According to rev-vdW-DF2, one chlorine atom incorporated on the aluminum sublattice of IrAl at 2.2 Å below the Al/Ir-terminated (110) face has a signed vertical distance of Cl above the clean slab's top atoms of -1.75 Å, an off-site displacement of Cl of 0.62 Å, a Cl–Ir NN distance of 2.29 Å, a QTAIM charge of Cl of -0.36 e and a Δr_max (host atoms) of 0.40 Å.
At the HSE06 on r2SCAN geometries level, an O atom (bonded to 3 In and 1 Ga; 2.64 Å from the defect) at an O vacancy holding two H (charge +2; as one H on metal and a hydroxyl; the missing O was bonded to 4 In; nearest metals In at 2.1 Å, In at 2.2 Å, In at 2.3 Å, In at 2.6 Å and In at 3.6 Å) in amorphous ternary oxide containing indium and gallium in a mole ratio of 2 to 1 (remark: such values missed their lab check; a learned potential made the glass) shows an electric quadrupole coupling constant C_Q of the O-17 nucleus of 1.93 MHz.
According to r2SCAN, a free-standing 0.59 nm thick (001) film of NbAs (I41md) (4 atomic layers, unlike faces with the top one Nb-terminated, with 8.3 Cl atoms/nm² adsorbed in an ordered layer on the top face, 300 K, current along the more conductive in-plane <100> axis) (remark: not checked against measurements; for the clean film: magnetic here, unlike the bulk, perhaps spuriously) has a ballistic conductance relative to the clean film along the same crystal direction of 2.30.
At the HSE06 level, N_{O} in bixbyite indium oxide (Ia-3) (lowest-energy configuration for each charge state) (remark: the supercell may bias an open shell's anisotropy; not checked against measurements) shows a lowest eigenvalue of the elastic dipole tensor in charge state 0 (positive for lattice expansion) of 1.4 eV, an intermediate eigenvalue of the elastic dipole tensor in charge state 0 (positive for lattice expansion) of 1.9 eV and a highest principal component of the elastic dipole tensor, P_max (charge state 0, positive for expansion of the host) of 4.8 eV.
According to HSE06, the (Pt_{Si} + O_{i}) complex in Si (silicon) (charge -1, spin 1/2, about Cs symmetry, nucleus: Pt with 4 Si at 2.29 to 2.34 Å, part of the defect and with the most spin) (remark: transition-metal guests' couplings missed their lab check; sensitive to the k-mesh; much of the isotropic part may be the PAW potential's error; rough, as it's sensitive to the k-mesh; the orbital term is left out, and may be large) has a ¹⁹⁵Pt principal hyperfine coupling constant (smallest in magnitude) of 116 MHz, a principal component of A(¹⁹⁵Pt) with the middle absolute value of -662 MHz, a platinum-195 hyperfine interaction principal value of largest magnitude of -780 MHz and a core-polarization part of the isotropic ¹⁹⁵Pt hyperfine coupling of -94.7 MHz.
At the DD-r2SCAN level, Si_{N} in GaN (gallium nitride) (net magnetization 0 μB (q = +5), 1 μB (q = +4)) (remark: it has rearranged away from the named sites; one charge is never the lowest (negative U); the same atoms are lower as another defect; an unsure charge correction; such values missed their lab check) shows a photon energy of vertical emission on electron capture at charge +5, if radiative of 1.64 eV, a vertical absorption energy for exciting an electron from the defect at charge +4 to the conduction band of 3.54 eV, a photon energy of vertical emission on hole capture at charge +4, if radiative of 0.15 eV and a vertical valence-band-to-defect transition energy, initial charge +5 of 2.05 eV.
At the RPBE level, an O vacancy near the interface of SiO2 on the polar faces of 4H-SiC (5.2 Å into the amorphous SiO2 from interface 1, the Si face, (0001), of 4H-SiC against SiO2, total charge 0, reaction: Si-Si + H2O → Si-OH + H-Si) (remark: one path at one site in one model; not checked against measurements) shows a forward reaction barrier of 1.45 eV, a reverse barrier of 2.79 eV and a ΔE = E_final − E_initial of -1.34 eV.
According to LDA, wurtzite AlN co-doped with Ca (4.17% of cation sites) and Ge (4.17% of cation sites) (zero external stress, random alloy modelled by one Al44Ca2Ge2N48 SQS, no domain walls) (remark: not checked against measurements) has an elastic stiffness coefficient c11 (Voigt notation) of 369 GPa, an elastic stiffness coefficient c12 (Voigt notation) of 140 GPa, an elastic stiffness coefficient c13 (Voigt notation) of 114 GPa, an elastic stiffness coefficient c33 (Voigt notation) of 347 GPa and an elastic stiffness coefficient c44 (Voigt notation) of 107 GPa.
According to ωB97M-V//ωB97X-D3(BJ), the gas-phase reaction CH3C(O)OH + Si(OH)3(Si(OH)3) → SiH(OH)3 + Si(OH)3(OC(O)(CH3)) (second reactant: a molecular model of an oxygen vacancy, which is an Si-Si bond; surface modeled: silica) (remark: not checked against measurements) has a ΔH_r(T = 298 K) of -138.2 kJ mol⁻¹, a reaction Gibbs energy Δ_rG at 100 °C and 1 bar of -141.0 kJ mol⁻¹, a reaction Gibbs energy Δ_rG at 200 °C and 1 bar of -142.0 kJ mol⁻¹, a reaction Gibbs energy Δ_rG at 300 °C and 1 bar of -143.0 kJ mol⁻¹ and a reaction Gibbs energy Δ_rG at 400 °C and 1 bar of -144.1 kJ mol⁻¹.
According to DD-r2SCAN, the (F_{C} + v_{Si}) complex in 4H-silicon carbide (P6_3mc) (at the h site of Si and the k site of C, spin moment 1 μB in charge state +2 and 2 μB in charge state +1) (remark: may be a broken-symmetry spin state; such values missed their lab check) has a ΔE_rel at q = +2, initial geometry q = +1 of 0.28 eV, a mean number of phonons emitted (Huang–Rhys factor) on relaxing in charge state +2 from the charge +1 geometry of 4.2, an effective vibrational energy ħΩ of the charge +2 state along the +2/+1 configuration coordinate of 54 meV, a ΔE_rel at q = +1, initial geometry q = +2 of 0.28 eV, a mean number of phonons emitted (Huang–Rhys factor) on relaxing in charge state +1 from the charge +2 geometry of 4.2 and an effective vibrational energy ħΩ of the charge +1 state along the +2/+1 configuration coordinate of 54 meV.
According to HISS, interstitial hydrogen in amorphous indium zinc oxide (In:Zn = 1:5) (sample #5, 150 atoms) (remark: a learned potential made the glass; not checked against measurements) has a level depth E_C − ε(+1/-1) with each charge at its own most stable site (charge -1 limited to the hydride form) of -0.50 eV and an energy of the conduction band minimum relative to the (+1/-1) transition level, between each charge state's most favourable site of -0.50 eV.
At the scalar-relativistic r2SCAN level, an isolated Al⁰–Sc⁰ atom pair (lowest-energy spin-unrestricted solution found) shows a N_α − N_β at R = 1.8 Å of 2, a N_α − N_β at R = 2 Å of 2 and a N_α − N_β at R = 2.2 Å of 4.
At the PBEsol level, As on In's site in zinc-blende InP (F-43m) (charge +2) shows an As–P distance to the 4 nearest P neighbors of 2.39 Å and a force constant k of the As–P stretch (4 nearest P atoms) of 4.6 eV/Å².
According to r2SCAN+rVV10, the reaction C4H12NOSi* + H* → C4H13NOSi at a full inhibitor layer of bis(dimethylamino)dimethylsilane (bound by SiMe2(NMe2)2 + H* → SiC4H12N* + C2H7N; 2.3 per nm²) on hydroxylated m-ZrO2(-111) with 4.5 bridging OH/nm² (slab cell with a surface area of 1.33 nm²) has a H–O separation at the saddle point for the bond that forms of 1.08 Å, a d_TS(O–H) of the bond cleaved in the reaction of 1.50 Å, a d_TS(N–Zr) of the bond cleaved in the reaction of 2.89 Å, a d_TS(O–Zr) of the bond cleaved in the reaction of 2.27 Å, a lower limit on the imaginary-mode wavenumber at the TS of 160 cm-1 and a zero-point vibrational energy correction to the reaction barrier of -0.09 eV.
According to scalar-relativistic MP2, an isolated Be⁰–Re⁰ atom pair (lowest potential curve found, separated-atom asymptote set to zero) (remark: not checked against measurements; lacks spin-orbit coupling, which matters here) has a pair potential V(r) at r = 0.7 Å of 158.6 eV, a pair potential V(r) at r = 0.8 Å of 95.54 eV, a pair potential V(r) at r = 0.9 Å of 58.29 eV, a pair potential V(r) at r = 1 Å of 36.38 eV, a pair potential V(r) at r = 1.1 Å of 23.16 eV and a pair potential V(r) at r = 1.2 Å of 14.78 eV.
At the r2SCAN+rVV10//rev-vdW-DF2 level, the AlH3Cl + CoCl → AlH2Cl + CoHCl reaction with all species adsorbed on Al/Co-terminated CoAl(110) (remark: the same calculation in rev-vdW-DF2 missed its lab check; the energy of spin polarization is rev-vdW-DF2's; the program warned about an electronic state; the slab's lower magnetic state isn't used) shows an E_a relative to separately adsorbed reactants of 1.48 eV.